DFT results

According to RPBE//r2SCAN+rVV10, the etch step *OH + *OH → *O + H2O(g) (H2O forming from OH and a neighbouring OH; once the site has reacted with 2 HBr) on Al2O3(1-102) (α phase, clean surface) (supercell cross-section 1.22 nm²) (remark: not checked against measurements; other bonds change too; the initial surface may have a lower form) has a reaction energy (to the separated products, at the best site found) of 2.10 eV. At the HSE06 ΔSCF on r2SCAN+rVV10 geometries level, an N atom (bonded to 2 C and Si, and to In of the surface) of intact adsorbed SiMe3(NMe2) on clean (110) surface of In0.5Ga0.5As (at a coverage of 0.69/nm²) (remark: its lab check passed, but had no case like this; the alloy is an ordered stand-in) shows a N 1s core ionization energy (relative to the vacuum level of the surface with no adsorbate, calibrated using one experimental peak) of 404.16 eV. At the ωB97M-V/SMD//B3LYP-D4 with no outer waters level, aqueous [Ru(NO3)(OH)3(H2O)2] (octahedral, triplet, ligand bound by 1 O; ligand, in any protonation state: nitrate) shows an ε_HOMO of -9.981 eV, a LUMO energy (may be a diffuse state) of -1.394 eV, a gas-to-solution transfer energy (continuum solvent model) of -149.5 kJ mol⁻¹ and a net dipole moment of 13.02 D. According to harmonic transition-state theory on optB88-vdW//rev-vdW-DF2, SiI3OCH(CH3)2* → SiI2OCH(CH3)2* + I* on Si/Ti-terminated Ti5Si3(0001) (remark: the same calculation in rev-vdW-DF2 missed its lab check on barriers; the program warned about an electronic state; an adsorbate has partly split; it probably has a faster way to split) has a log10(kf/s⁻¹) at 200 °C of 11.7, a log10(kf/s⁻¹) at 300 °C of 11.8 and a log10(kf/s⁻¹) at 400 °C of 11.9. According to DFT (PBEsol), the ledge along [0-11] characteristic of vicinal planes tilted towards (100) from the (211) face of cubic W (tungsten) (Im-3m, no. 229) (12-fold coordinated W atom (neighbors within 3.28 Å) on the stepped (411) surface with 4.6 Å wide terraces and unreconstructed single-layer steps) has a z − z_bulk (z along the outward normal of the vicinal surface) of 0.03 Å, an average change from bulk in the lengths of bonds to neighboring atoms of -0.7 % and a mean energy of the filled d states (EF set to zero) of -2.73 eV. According to r2SCAN+rVV10, initially clean anatase TiO2(001) after adsorption of 3.1 HF/nm² (1.28 nm^2 surface supercell) (remark: a rebuilt layer, which a real surface needn't reach; the starting surface has a lower form) has an initial mean Bader charge of surface Ti later bonded to 1 added F of 2.29 e, a mean atoms-in-molecules (AIM) Bader charge after the modification for surface Ti having 1 added F in its coordination shell of 2.35 e, a ⟨d(Ti–O)⟩ of the intact back bonds before modification for surface Ti bonded to 1 of the added F atoms of 1.908 Å and a ⟨d(Ti–O)⟩ of the intact back bonds after modification for surface Ti bonded to 1 of the added F atoms of 1.924 Å. According to HSE06 hybrid DFT, the In_{Zr} defect in monoclinic zirconia (charge 0, spin 1/2, about C1 symmetry, nucleus: O with 3 Zr at 2.10 to 2.17 Å and 1 O at 2.33 Å, 2.33 Å from the atom with the most spin) (remark: a lower, rearranged state exists) has a ¹⁷O hyperfine coupling (Axx + Ayy + Azz)/3 of -46.8 MHz, an anisotropic part b of the ¹⁷O hyperfine interaction (A∥ = a_iso + 2b) of -46.3 MHz, a ¹⁷O quadrupole coupling constant of -4.36 MHz, a quadrupole asymmetry parameter of 0.28, a N↑ − N↓ in the atom's Voronoi cell of 0.283 electrons and a local s-channel spin population (PAW-sphere projection) of 0.008 electrons. According to r2SCAN meta-GGA, AlN with dual cation substitution by Ga (4.17%) and Lu (4.17%) in the layered-hexagonal (h-BN-type) phase, layers held planar (no applied stress, one SQS realization with cell contents Al44Ga2Lu2N48) (remark: not checked against measurements) has a unit-cell dimension a of 3.321 Å and a c-axis length of 4.198 Å.